CaMg₃Rh₄ [#123] by DFT (r2SCAN) → unscreened plasma energy of free electrons 5.94 eV, lowest plasmon 12.48 eV, plasmonic quality −ε1/ε2 at 633 nm 0.45, sunlight absorbed by an opaque piece 33 %, daylight through a 10 nm film 36 %, width of hyperbolic range 0.00 eV
La₆As₃P₂O [#12] by r2SCAN+rVV10 → unscreened plasma energy of free electrons 2.82 eV, least unscreened plasma energy over polarisations 2.65 eV, lowest plasmon 0.84 eV, width of clear window above plasmon 0.26 eV, sunlight absorbed by an opaque piece 67 %, daylight through a 10 nm film 49 %
Ni4RuAl5 [P4/mmm] by DFT (r2SCAN) → unscreened plasma energy of free electrons 5.44 eV, least unscreened plasma energy over polarisations 4.15 eV, lowest plasmon 19.96 eV, plasmonic quality −ε1/ε2 at 633 nm 0.04, sunlight absorbed by an opaque piece 39 %, daylight through a 10 nm film 35 %
In₃Ga [#44] by DFT (r2SCAN) → unscreened plasma energy of free electrons 9.32 eV, least unscreened plasma energy over polarisations 8.75 eV, lowest plasmon 11.47 eV, plasmonic quality −ε1/ε2 at 633 nm 3.1, sunlight absorbed by an opaque piece 9 %, daylight through a 10 nm film 14 %
Fe₂Co₂Ni₂GaAl [#115] by DFT (r2SCAN) → unscreened plasma energy of free electrons 6.64 eV, lowest plasmon 16.75 eV, plasmonic quality −ε1/ε2 at 633 nm 0.09, sunlight absorbed by an opaque piece 39 %, daylight through a 10 nm film 24 %, width of hyperbolic range 0.00 eV
AuSb [#225] by DFT (r2SCAN) → unscreened plasma energy of free electrons 9.93 eV, lowest plasmon 9.61 eV, plasmonic quality −ε1/ε2 at 633 nm 1.3, sunlight absorbed by an opaque piece 16 %, daylight through a 10 nm film 17 %, mean interband ε2 from 800 to 2500 nm 24
La₇Bi₃N₂ [#139] by r2SCAN+rVV10 → unscreened plasma energy of free electrons 3.21 eV, least unscreened plasma energy over polarisations 1.43 eV, lowest plasmon 10.97 eV, sunlight absorbed by an opaque piece 54 %, daylight through a 10 nm film 45 %, width of hyperbolic range 0.00 eV
YScMn2Si2 [P4mm] by DFT (r2SCAN) → unscreened plasma energy of free electrons 1.50 eV, least unscreened plasma energy over polarisations 1.41 eV, lowest plasmon 16.11 eV, sunlight absorbed by an opaque piece 50 %, daylight through a 10 nm film 28 %, width of hyperbolic range 0.00 eV
CaMgGa4 [Immm] by DFT (r2SCAN) → unscreened plasma energy of free electrons 4.57 eV, least unscreened plasma energy over polarisations 4.12 eV, lowest plasmon 13.35 eV, sunlight absorbed by an opaque piece 38 %, daylight through a 10 nm film 9 %, width of hyperbolic range 0.00 eV
Sc6FeIn2 [P-62m] by DFT (r2SCAN) → unscreened plasma energy of free electrons 2.51 eV, least unscreened plasma energy over polarisations 1.35 eV, lowest plasmon 13.14 eV, sunlight absorbed by an opaque piece 48 %, daylight through a 10 nm film 35 %, width of hyperbolic range 0.00 eV
SrPd₆Sb₄ [#187] by DFT (r2SCAN) → unscreened plasma energy of free electrons 4.01 eV, least unscreened plasma energy over polarisations 3.72 eV, lowest plasmon 14.44 eV, plasmonic quality −ε1/ε2 at 633 nm 0.53, sunlight absorbed by an opaque piece 40 %, daylight through a 10 nm film 41 %
Ni3Cu2Al2 [C2/m] by DFT (r2SCAN) → unscreened plasma energy of free electrons 5.48 eV, least unscreened plasma energy over polarisations 4.71 eV, lowest plasmon 18.17 eV, plasmonic quality −ε1/ε2 at 633 nm 0.62, sunlight absorbed by an opaque piece 34 %, daylight through a 10 nm film 30 %
Ca3LaRh2 [C2/m] by DFT (r2SCAN) → unscreened plasma energy of free electrons 2.07 eV, least unscreened plasma energy over polarisations 1.73 eV, lowest plasmon 9.28 eV, plasmonic quality −ε1/ε2 at 633 nm 0.15, sunlight absorbed by an opaque piece 45 %, daylight through a 10 nm film 32 %
RhCu₂Au [#123] by DFT (r2SCAN) → unscreened plasma energy of free electrons 4.89 eV, least unscreened plasma energy over polarisations 4.18 eV, plasmonic quality −ε1/ε2 at 633 nm 0.51, sunlight absorbed by an opaque piece 30 %, daylight through a 10 nm film 21 %, width of hyperbolic range 0.00 eV
HoRh2Si2 [I4/mmm] by DFT (r2SCAN) → unscreened plasma energy of free electrons 4.40 eV, least unscreened plasma energy over polarisations 3.79 eV, lowest plasmon 17.02 eV, plasmonic quality −ε1/ε2 at 633 nm 0.15, sunlight absorbed by an opaque piece 42 %, daylight through a 10 nm film 29 %
Sc6Ni2Si [Immm] by DFT (r2SCAN) → unscreened plasma energy of free electrons 1.50 eV, least unscreened plasma energy over polarisations 1.40 eV, lowest plasmon 14.19 eV, plasmonic quality −ε1/ε2 at 633 nm 0.04, sunlight absorbed by an opaque piece 44 %, daylight through a 10 nm film 27 %
Yb2MgSi2 [P4/mbm] by DFT (r2SCAN) → unscreened plasma energy of free electrons 2.25 eV, least unscreened plasma energy over polarisations 2.00 eV, lowest plasmon 14.73 eV, sunlight absorbed by an opaque piece 51 %, daylight through a 10 nm film 32 %, width of hyperbolic range 0.00 eV
Sr₂RhAg₃Sn₄ [#115] by DFT (r2SCAN) → unscreened plasma energy of free electrons 4.92 eV, least unscreened plasma energy over polarisations 2.10 eV, lowest plasmon 11.61 eV, plasmonic quality −ε1/ε2 at 633 nm 0.98, sunlight absorbed by an opaque piece 35 %, daylight through a 10 nm film 49 %
Ta₅RuPt₄ [#123] by DFT (r2SCAN) → unscreened plasma energy of free electrons 5.69 eV, least unscreened plasma energy over polarisations 3.81 eV, lowest plasmon 14.30 eV, plasmonic quality −ε1/ε2 at 633 nm 0.14, sunlight absorbed by an opaque piece 36 %, daylight through a 10 nm film 16 %
NiSbSe [P213] by DFT (r2SCAN) → unscreened plasma energy of free electrons 2.93 eV, lowest plasmon 19.34 eV, sunlight absorbed by an opaque piece 46 %, daylight through a 10 nm film 23 %, mean interband ε2 from 800 to 2500 nm 30
ScPd₆As [#123] by DFT (r2SCAN) → unscreened plasma energy of free electrons 3.44 eV, least unscreened plasma energy over polarisations 3.37 eV, sunlight absorbed by an opaque piece 42 %, daylight through a 10 nm film 15 %, width of hyperbolic range 0.00 eV, mean interband ε2 from 800 to 2500 nm 36
Ti3Ni2RhGa3 [P-62m] by DFT (r2SCAN) → unscreened plasma energy of free electrons 2.35 eV, least unscreened plasma energy over polarisations 1.34 eV, lowest plasmon 14.69 eV, sunlight absorbed by an opaque piece 46 %, daylight through a 10 nm film 16 %, width of hyperbolic range 0.00 eV
Ca3Rh4Sn2 [C2/m] by DFT (r2SCAN) → unscreened plasma energy of free electrons 3.51 eV, least unscreened plasma energy over polarisations 2.26 eV, lowest plasmon 11.03 eV, plasmonic quality −ε1/ε2 at 633 nm 0.20, sunlight absorbed by an opaque piece 44 %, daylight through a 10 nm film 33 %
MgAg₂Au [#119] by DFT (r2SCAN) → unscreened plasma energy of free electrons 8.52 eV, least unscreened plasma energy over polarisations 8.42 eV, plasmonic quality −ε1/ε2 at 633 nm 5.2, sunlight absorbed by an opaque piece 15 %, daylight through a 10 nm film 52 %, width of hyperbolic range 0.00 eV